Formula & Symmetry & Method & Remark & Result & measured \\
\hline
Cu4Au4Zn & I4/mmm & DFT-r2SCAN & - & volume 14.5 Å³ per atom & - \\
PtCoHf$_{4}$ & I422 & DFT-r2SCAN & - & states at the Fermi level per eV per atom of its element (Hf 5d) 0.83; states at the Fermi level per eV per atom of its element (Co 3d) 0.52; states at the Fermi level per eV per atom of its element (Pt 5d) 0.15 & - \\
Fe$_{2}$Ti$_{3}$Zr & P4/mmm & DFT-r2SCAN & - & magnetisation 0.048 T; spin polarisation at Fermi level -1 % & - \\
Y3Ti2Al9 & Immm & DFT-r2SCAN & - & elastic constant (C11) 170 GPa; elastic constant (C12) 64.4 GPa; elastic constant (C13) 47.3 GPa; elastic constant (C22) 136 GPa; elastic constant (C23) 52.6 GPa; elastic constant (C33) 151 GPa & - \\
AgNiZr$_{4}$ & P4/mcc & DFT-r2SCAN & - & reflectance (450 nm) 53 %; reflectance (550 nm) 58 %; reflectance (633 nm) 65 %; reflectance (650 nm) 66 % & - \\
V$_{2}$FeO$_{6}$ & C2/c & r2SCAN+U & - & mean Bader basin volume (Fe) 9.4 Å³; mean Bader basin volume (V) 7.5 Å³; mean Bader basin volume (O) 16.0 Å³ & - \\
InFeO$_{3}$ & R$\bar{3}$ & r2SCAN+U shifted to the HSE06 gap & - & refractive index at 589 nm (across c) 2.23; refractive index at 589 nm (along c) 2.17 & - \\
Ga$_{2}$Ag$_{2}$Ca & I4/mmm & DFT-r2SCAN & - & mean Bader basin volume (Ca) 15.0 Å³; mean Bader basin volume (Ag) 22.8 Å³; mean Bader basin volume (Ga) 20.8 Å³ & - \\
InTi$_{5}$ & Cmmm & DFT-r2SCAN & - & electrons per atom (filled shells, Ti 3d) 2.9; band centre from the Fermi level (filled shells, Ti 3d) -1.31 eV; electrons per atom (filled shells, In 5s) 1.2; band centre from the Fermi level (filled shells, In 5s) -6.35 eV; electrons per atom (filled shells, In 5p) 2.8; band centre from the Fermi level (filled shells, In 5p) -2.49 eV & - \\
Ir$_{3}$Hf$_{2}$Yb & P4/mmm & DFT-r2SCAN & - & plasma frequency 3.12 eV; rms Fermi velocity 2.96 ×10⁵ m/s; resistivity times mean free path 19.7 ×10⁻¹⁶ Ω m²; lowest plasma frequency 2.21 eV; highest plasma frequency 3.49 eV; resistivity times mean free path along best axis 16.1 ×10⁻¹⁶ Ω m² & - \\
Li4NiCuGa2 & P-4m2 & DFT-r2SCAN & - & reflectance (450 nm) 65 %; reflectance (550 nm) 69 %; reflectance (633 nm) 71 %; reflectance (650 nm) 72 % & - \\
Ga$_{2}$CaBa & Pnma & DFT-r2SCAN & - & mean Bader basin volume (Ba) 33.7 Å³; mean Bader basin volume (Ca) 17.3 Å³; mean Bader basin volume (Ga) 38.7 Å³ & - \\
K2Pr4O2Cl9 & P21/m & DFT-HSE06 & 4f levels left out & calculated band gap 1.03 eV & - \\
Fe$_{3}$W & Immm & DFT-r2SCAN & - & wavelength (dip in reflectance) 390 nm; reflectance (dip in reflectance) 51 % & - \\
NaCmBr$_{4}$ & P$\bar{1}$ & r2SCAN+rVV10 & - & distance to the next valence band of its spin 0.00 eV & - \\
alpha-BeCl$_{2}$ & - & r2SCAN+rVV10 shifted to the HSE06 gap & - & refractive index at long wavelengths 1.67; electronic permittivity 2.79; refractive index at 589 nm 1.69; birefringence at long wavelengths 0.048; birefringence at 589 nm 0.050; Abbe number 59 & BeCl2 (phase not stated): refractive index = 1.719 (293 K) \\
HgPdSm & P$\bar{6}$2m & DFT-r2SCAN & - & shear modulus 26.9 GPa; Young's modulus 73.7 GPa; Poisson ratio 0.37; density 11.4 g/cm³; hydrostatic bulk modulus 92.3 GPa; universal anisotropy index 0.24 & - \\
Ti$_{3}$PdS$_{6}$ & P$\bar{3}$1c & DFT-r2SCAN & - & colour CIELAB (L*) 68; colour CIELAB (a*) 1; colour CIELAB (b*) 6; colour CIELAB (C*) 6 & - \\
TaAg$_{2}$Se$_{4}$ & P$\bar{4}$2m & r2SCAN+rVV10 & - & interband ε2 (3 eV) 6.0; interband ε2 (5 eV) 5.8 & - \\
NpAgLi$_{2}$O$_{6}$ & C2/m & DFT-r2SCAN & Its Ag is formally divalent, but has no moment here. Opposed spins weren't tried, and may lie lower and have a far wider gap, so this state and its values may be false & nearest neighbours (Np–O) 1.82 Å; nearest neighbours (Li–O) 1.97 Å; nearest neighbours (Ag–O) 1.98 Å & - \\
Li$_{2}$Ni(PO$_{4}$)F & Pnma & r2SCAN+U & - & hole mass (along b) 2.5 m_e; hole mass (along c) 4.8 m_e; hole mass (along a) 6.1 m_e & - \\
TbOCl & P4/nmm & DFT-r2SCAN & - & volume 17.0 Å³ per atom & - \\
Sn$_{4}$TiMg & I4/mcm & DFT-r2SCAN & - & volume 23.9 Å³ per atom & - \\
Ca$_{3}$GeS$_{4}$ & Pmm2 & r2SCAN+SOC & - & valence spin splitting 9 meV; valence spin splitting coefficient α 0.14 eV Å; conduction spin splitting 51 meV; conduction spin splitting coefficient α 0.57 eV Å & - \\
C$_{4}$H$_{8}$N$_{4}$O$_{2}$ & P$\bar{1}$ & r2SCAN+rVV10 & - & formation energy -0.45 eV per atom & - \\
alpha-ZrI$_{2}$ & - & r2SCAN+rVV10 & - & mean electron effective mass 1.10 electron masses & - \\
Rh$_{3}$NiNa$_{2}$F$_{12}$ & R$\bar{3}$m & DFT-r2SCAN & - & mean spins with what they induce (Ni) 1 μB & - \\
BiIrTi$_{6}$ & Pm$\bar{3}$ & DFT-r2SCAN & - & mean Bader basin volume (Ti) 13.0 Å³; mean Bader basin volume (Ir) 29.7 Å³; mean Bader basin volume (Bi) 28.0 Å³ & - \\
CoFeHfB$_{2}$ & I$\bar{4}$m2 & DFT-r2SCAN & - & colour CIELAB (L*) 78; colour CIELAB (a*) 0.00; colour CIELAB (b*) 2; colour CIELAB (C*) 2 & - \\
Cu$_{8}$SrP$_{4}$ & I4/m & DFT-r2SCAN & - & plasma frequency 3.44 eV; rms Fermi velocity 4.80 ×10⁵ m/s; resistivity times mean free path 20.8 ×10⁻¹⁶ Ω m²; lowest plasma frequency 2.73 eV; highest plasma frequency 4.53 eV; resistivity times mean free path along best axis 12.4 ×10⁻¹⁶ Ω m² & - \\
GaNa$_{3}$P$_{2}$ & Ibam & DFT-r2SCAN & - & elastic constant (C11) 30.2 GPa; elastic constant (C12) 24.7 GPa; elastic constant (C13) 14.8 GPa; elastic constant (C22) 52.3 GPa; elastic constant (C23) 25.3 GPa; elastic constant (C33) 47.6 GPa & - \\
PtPd$_{3}$Hf$_{2}$ & P4mm & DFT-r2SCAN & - & mean Bader charge (Hf) 1.83 e; mean Bader charge (Pd) -0.82 e; mean Bader charge (Pt) -1.20 e & - \\